{"formula": "weberite-type Ca2Sb2O7", "xc": "r²SCAN", "density [g/cm³]": 5.17, "energy above competing phases [meV/atom]": -81, "cohesive energy [eV/atom]": 5.01}
{"formula": "LaSF", "sg": "P4/nmm", "expt.": "density = 5.581 g/cm³ (tetragonal PbFCl type, X-ray density)", "xc": "r²SCAN+D4", "density [g/cm³]": 5.55, "energy above competing phases [meV/atom]": -46}
{"formula": "In1 La2 Ni2", "sg": "Cmmm", "xc": "r²SCAN", "density [g/cm³]": 7.33, "energy above competing phases [meV/atom]": -12, "cohesive energy [eV/atom]": 4.37, "states at Fermi level [per eV per atom]": 0.65}
{"formula": "Au3 La1 O6", "sg": "R-3m", "xc": "r²SCAN+rVV10", "density [g/cm³]": 8.62, "energy above competing phases [meV/atom]": 124, "cohesive energy [eV/atom]": 4.30}
{"formula": "Cu1 Nd1 Ni1 Si2", "sg": "I-4m2", "xc": "r²SCAN", "density [g/cm³]": 6.72, "energy above competing phases [meV/atom]": 7, "states at Fermi level [per eV per atom]": 0.38}
{"formula": "O20 Pb3 Ti7", "sg": "Cmmm", "xc": "r²SCAN+rVV10", "density [g/cm³]": 6.23, "cohesive energy [eV/atom]": 5.99}
{"formula": "Al3 Ga1 O6", "sg": "Cm", "xc": "r²SCAN", "density [g/cm³]": 4.26, "energy above competing phases [meV/atom]": 19, "cohesive energy [eV/atom]": 6.04}
{"formula": "Ge1 Ir1 Rb1", "sg": "Cmcm", "xc": "r²SCAN", "density [g/cm³]": 5.79, "energy above competing phases [meV/atom]": -112, "cohesive energy [eV/atom]": 4.25, "states at Fermi level [per eV per atom]": 0.26}
{"formula": "K2HfCl6", "sg": "I4/m", "xc": "r²SCAN+rVV10", "density [g/cm³]": 3.23, "energy above competing phases [meV/atom]": -100, "cohesive energy [eV/atom]": 4.14}
{"formula": "Si1 Te1 Th1", "sg": "P4/nmm", "expt.": "density = 7.97 g/cm³ (tetragonal, powder, directly measured)", "xc": "r²SCAN", "density [g/cm³]": 7.92, "energy above competing phases [meV/atom]": 64, "cohesive energy [eV/atom]": 5.27, "states at Fermi level [per eV per atom]": 0.19}
{"formula": "CaCu5-type EuCu5", "xc": "r²SCAN", "density [g/cm³]": 8.58, "energy above competing phases [meV/atom]": -40, "cohesive energy [eV/atom]": 3.72, "states at Fermi level [per eV per atom]": 0.55}
{"formula": "S2 Te1 Y2", "sg": "C2/c", "xc": "r²SCAN+rVV10", "density [g/cm³]": 4.36, "energy above competing phases [meV/atom]": 55, "cohesive energy [eV/atom]": 5.59}
{"formula": "Cu4 Hf1 Lu1", "sg": "P4/mmm", "xc": "r²SCAN", "density [g/cm³]": 10.83, "energy above competing phases [meV/atom]": 53, "cohesive energy [eV/atom]": 4.55, "states at Fermi level [per eV per atom]": 0.33}
{"formula": "P1 W1", "sg": "P-6m2", "expt.": "P1 W1 (MnP-type, Pnma): density = 12.3 g/cm³", "xc": "PBEsol", "density [g/cm³]": 12.51, "states at Fermi level [per eV per atom]": 0.37}
{"formula": "O5 S1 Si1", "sg": "C2/c", "xc": "r²SCAN", "density [g/cm³]": 3.30, "cohesive energy [eV/atom]": 5.00}
{"formula": "Ge1 La1 Rh1", "sg": "P4/nmm", "xc": "r²SCAN", "density [g/cm³]": 7.90, "cohesive energy [eV/atom]": 5.35, "states at Fermi level [per eV per atom]": 0.519}